Compound, System, Functional, Remark, Result
short-circuited Rh(111)/wurtzite AlN(0001)/Rh(111) capacitor, "8 cation planes thick, fcc Rh strained to fit the film, abrupt single-domain model, at the interface that the polarization points toward", r2SCAN+rVV10, not checked against measurements, areal density of contacts from the film's Al to the electrode's Rh 28.0 per nm²; shortest length of contacts from the film's Al to the electrode's Rh 2.49 Å; mean length of contacts from the film's Al to the electrode's Rh 2.79 Å
a shorted capacitor of wurtzite AlN (0001) between RhAl(110) electrodes, "8 cation planes thick, CsCl-type RhAl strained to fit the film, abrupt single-domain model, at the interface that the polarization points toward", r2SCAN+rVV10, not checked against measurements; the electrode is strained by up to 6.4%, areal density of contacts from the film's Al to the electrode's Rh 12.0 per nm²; shortest length of contacts from the film's Al to the electrode's Rh 2.52 Å; mean length of contacts from the film's Al to the electrode's Rh 2.79 Å; areal density of contacts from the film's Al to the electrode's Al 4.8 per nm²; shortest length of contacts from the film's Al to the electrode's Al 2.75 Å; mean length of contacts from the film's Al to the electrode's Al 2.79 Å